{"formula": "the reaction SiCH3* → CH3* + Si* on Mo/Si-terminated tetragonal MoSi2(110)", "xc": "harmonic transition-state theory on rev-vdW-DF2", "remark": "this method missed its lab check on barriers", "decadic logarithm of the forward rate coefficient in s⁻¹ at 200 °C": 1.3, "decadic logarithm of the forward rate coefficient in s⁻¹ at 300 °C": 3.2, "decadic logarithm of the forward rate coefficient in s⁻¹ at 400 °C": 4.5, "log₁₀(k_−1/s⁻¹), reverse step, per site with θ = 1 for each reacting adsorbate, T = 300 °C": 8.1}
{"formula": "Cu", "sg": "Fm-3m, no. 225", "case": "cleavage fracture on a (100) plane decorated with Zr_Cu substitutional defects, zirconium sheet concentration 3.92/nm², equivalent to 1 in every 4 primitive planar cells, neutral supercell, split at an interlayer distance of 1.79 Å", "xc": "DFT (r2SCAN)", "rigid decohesion energy at an opening of 0.25 Å [J/m²]": 0.238, "rigid decohesion energy at an opening of 0.45 Å [J/m²]": 0.631, "rigid decohesion energy at an opening of 0.61 Å [J/m²]": 0.988, "rigid decohesion energy at an opening of 0.65 Å [J/m²]": 1.078, "rigid decohesion energy at an opening of 0.9 Å [J/m²]": 1.623, "rigid decohesion energy at an opening of 1.4 Å [J/m²]": 2.469}
{"formula": "β-Si3N4(0001) with 6.0 NH2 and 6.0 NH per nm²", "case": "band of the antisymmetric N-H stretch of NH2 bonded to Si (one mode per cell) at the reacting site before the step N-HfCl3* + N2H4 → N-HfCl2(NHNH2)* + HCl (earlier: HfCl4 binds at N-H and loses Cl as HCl), 1.5 nm² cell", "xc": "r2SCAN+rVV10", "bond length averaged over the stretching bonds [Å]": 1.008, "longitudinal interatomic force constant (Cartesian IFC) of the bond [eV/Å²]": 43.1}
{"formula": "theta-Al2O3", "sg": "C2/m, no. 12", "case": "V_{O}-V_{O} associate, charge -1, spin 1/2, on the O site with 3 Al at a mean 1.83 Å and the O site with 3 Al at a mean 1.79 Å, about C1 symmetry, nucleus: Al with 3 O at 1.80 to 1.91 Å, 2.97 Å from the atom with the most spin", "xc": "r2SCAN on HSE06 geometries", "²⁷Al C_Q [MHz]": -9.33, "∫(ρ↑ − ρ↓) dV over the atom's Voronoi cell [electrons]": 0.119}
{"formula": "cubic Y2O3", "sg": "Ia-3", "case": "vanadium (V, which isn't a vacancy) on Y's site, on the Y site with 6 O neighbours at a mean 2.28 Å, net spin 0 μB at charge +2 and 1 μB at charge +1", "xc": "DFT (r2SCAN)", "remark": "such barriers missed their lab check, and real ones can be far lower", "classical e⁻ capture barrier (CCD curve crossing, q_initial = +2) [eV]": 0.71, "Marcus-theory energy barrier to electron capture, initial charge +2 [eV]": 0.81}
{"formula": "amorphous mixed oxide of indium, gallium and zinc in the atomic proportions 5:1:6", "case": "O atom (bonded to 2 In and 1 Zn; 2.92 Å from the defect) at interstitial H (charge +1; as a hydroxyl; nearest metals Ga at 2.4 Å, In at 2.6 Å, Zn at 2.9 Å, In at 3.1 Å and In at 3.2 Å)", "xc": "DFT (r2SCAN)", "remark": "not checked against measurements; a learned potential made the glass; without the cell's charged background, about 0.2 eV higher per unit of positive charge; with the core hole its sign may differ", "O 1s binding energy shift in the initial-state approximation, relative to the O mean in the pristine film [eV]": 0.28, "ΔE_B(O 1s, initial state) with respect to the same site in the defect-free cell [eV]": -0.14}
{"formula": "(101) surface of α-cristobalite SiO2 with 4.9 Q³ silanols/nm²", "case": "band of the scissor of CH2 bonded to C and Zn (one mode per cell) at the reacting site after the step O-SiMe3* + ZnEt2 → O-ZnEt* + SiMe3Et (earlier: SiMe3(NMe2) binds at O-H and loses NMe2 as HNMe2), computational cell 1.6 nm² in area", "xc": "DFT (PBEsol)", "remark": "such values missed their lab check in r2SCAN+rVV10; the product may have lower forms", "vibrational frequency in the harmonic approximation [cm^-1]": 1394}
{"formula": "GaN(0001) with 75% of the surface Ga atoms terminated by NH2 and 25% by NH3, after adsorption of 1.9 HF/nm²", "case": "removal of one surface atom as NH3(g), periodic surface cell, 1.05 nm² in area", "xc": "r2SCAN+rVV10", "remark": "not checked against measurements; an upper bound; the polar slab has an unscreened field", "lowest removal energy found among the sites, with any ligands supplied by the surface [eV]": 0.34}